DFT results

When the aqueous oxidation of the Si-P bond of SiH2(OH)-PH2 (a cluster model of phosphorus-doped silicon) by H2O2 (3 further explicit waters, etchant at 1 mol/L, a second alternative to the lowest path found, multistep oxidation) is calculated with ωB97M-V/SMD//B3LYP-D4 (remark: this method missed its lab check; probably too high, as this functional overestimates saddles with a long O-O bond), the largest free energy barrier at 25 °C measured from the reactants or any preceding minimum is 126.7 kJ mol⁻¹.

We ran PBE0-D3(BJ)/SMD//B3LYP-D4 on Si–N bond cleavage by F⁻ in the silicon nitride cluster model SiF3-NHSiH3 in aqueous solution (2 extra explicit H2O, [etchant] = 1 M, associative alternative to the lowest pathway found) (remark: this method missed its lab check; ωB97M-V's Si-N barriers are far below those from measured etch rates) and found that its largest free energy barrier at 25 °C measured from the reactants or any preceding minimum is 37.4 kJ mol⁻¹.

We ran r²SCAN-D4/SMD//B3LYP-D4 on the breaking of the silicon–silicon bond in SiH3-SiH3 (a molecular model of silicon) by the NH2O⁻ ion in water (3 additional explicit water molecules, 1 M etchant, associative mechanism) (remark: this method missed its lab check) and found that its largest free energy barrier at 25 °C measured from the reactants or any preceding minimum is 52.1 kJ mol⁻¹ and its log10 of the pseudo-first-order Eyring rate constant per bond in s⁻¹ at 25 °C and 1 mol/L etchant is 3.7.

When Mo-O cleavage by aqueous acetic acid in a MoO2(OH)-OMoO2OH cluster representing MoO3 (3 additional explicit water molecules, 1 M etchant, alternative to the lowest pathway found, incoming group binds to the metal first) is calculated with ωB97M-V/SMD//B3LYP-D4 (remark: this method missed its lab check; the metal has fewer neighbors than in many solids, so may react far more easily than its film; the metal may hold too few waters; ωB97M-V's barriers on metals are below measured ones; forms with a further bridge, which can be much lower, were left out), the largest free energy barrier at 25 °C measured from the reactants or any preceding minimum is 53.3 kJ mol⁻¹.

When HF-induced splitting of Ti(OH)3-OTi(OH)3 (TiO2 model cluster) at its Ti–O bond under aqueous conditions (no additional explicit H2O molecules, 1 mol/L etchant, path in which the incoming group first binds to the metal) is calculated with LC-ωPBE-D3(BJ)/SMD//B3LYP-D4 (remark: this method missed its lab check; the metal has fewer neighbors than in many solids, so may react far more easily than its film; the metal may hold too few waters; ωB97M-V's barriers on metals are below measured ones; forms with a further bridge, which can be much lower, were left out), the largest free energy barrier at 25 °C measured from the reactants or any preceding minimum is 62.4 kJ mol⁻¹ and the log10 of the pseudo-first-order Eyring rate constant per bond in s⁻¹ at 25 °C and 1 mol/L etchant is 1.9.

When Si–Ge bond scission in aqueous SiH3-GeH3, a molecular model of SiGe, by H2O with the aid of H3PO4 (3 additional explicit water molecules, 1 M etchant, direct pathway without adduct formation) is calculated with LC-ωPBE-D3(BJ)/SMD//B3LYP-D4 (remark: this method missed its lab check; ωB97M-V's barriers for Ge and SiGe are far above those from measured etch rates), the largest free energy barrier at 25 °C measured from the reactants or any preceding minimum is 133.2 kJ mol⁻¹ and the log10 of the pseudo-first-order Eyring rate constant per bond in s⁻¹ at 25 °C and 1 mol/L etchant is -10.5.

When Si-O bond cleavage in the Si(OH)3-OC2H5 cluster model of deposited SiO2 by the OH⁻ anion in aqueous solution (3 additional explicit water molecules, 1 M etchant, associative mechanism) is calculated with r²SCAN-D4/SMD//B3LYP-D4 (remark: this method missed its lab check), the largest free energy barrier at 25 °C measured from the reactants or any preceding minimum is 49.3 kJ mol⁻¹ and the log10 of the pseudo-first-order Eyring rate constant per bond in s⁻¹ at 25 °C and 1 mol/L etchant is 4.1.

When the Si-Si bond-breaking attack of OH⁻(aq) on the Si(OH)3-SiF3 cluster model of silicon (3 additional explicit water molecules, 1 M etchant, associative mechanism) is calculated with ωB97M-V/SMD//B3LYP-D4 (remark: this method missed its lab check; a lower path may exist), the largest free energy barrier at 25 °C measured from the reactants or any preceding minimum is 74.7 kJ mol⁻¹.

We ran PBE0-D3(BJ)/SMD//B3LYP-D4 on the aqueous cleavage of the Hf-O bond of Hf(OSiH3)2(OH)-OSiH3 (a cluster model of a silicate of Hf) by HF with H3O⁺ (3 further explicit waters, etchant at 1 mol/L, its parts already together, an alternative to the lowest path found, a path on which the metal first binds the new group) (remark: this method missed its lab check; the metal has fewer neighbors than in many solids, so may react far more easily than its film; the metal may hold too few waters; ωB97M-V's barriers on metals are below measured ones; forms with a further bridge, which can be much lower, were left out) and found that its largest free energy barrier at 25 °C measured from the reactants or any preceding minimum is 42.4 kJ mol⁻¹.

When HF2⁻-induced splitting of Ge(OH)3-OGe(OH)3 (GeO2 model cluster) at its Ge–O bond under aqueous conditions (2 additional explicit water molecules, 1 M etchant, associative mechanism) is calculated with LC-ωPBE-D3(BJ)/SMD//B3LYP-D4 (remark: this method missed its lab check), the largest free energy barrier at 25 °C measured from the reactants or any preceding minimum is 20.0 kJ mol⁻¹ and the log10 of the pseudo-first-order Eyring rate constant per bond in s⁻¹ at 25 °C and 1 mol/L etchant is 9.3.

We ran PBE0-D3(BJ)/SMD//B3LYP-D4 on OH⁻-induced splitting of SiF3-N(CH3)SiH3 (SiCN model cluster) at its Si–N bond under aqueous conditions (3 additional explicit water molecules, 1 M etchant, associative mechanism) (remark: this method missed its lab check; ωB97M-V's Si-N barriers are far below those from measured etch rates) and found that its largest free energy barrier at 25 °C measured from the reactants or any preceding minimum is 42.0 kJ mol⁻¹ and its log10 of the pseudo-first-order Eyring rate constant per bond in s⁻¹ at 25 °C and 1 mol/L etchant is 5.4.

When HF-induced splitting of Ge(OH)3-OGe(OH)3 (GeO2 model cluster) at its Ge–O bond under aqueous conditions (1 extra explicit H2O, 1 M etchant, associative mechanism) is calculated with r²SCAN-D4/SMD//B3LYP-D4 (remark: this method missed its lab check), the largest free energy barrier at 25 °C measured from the reactants or any preceding minimum is 24.7 kJ mol⁻¹ and the log10 of the pseudo-first-order Eyring rate constant per bond in s⁻¹ at 25 °C and 1 mol/L etchant is 8.5.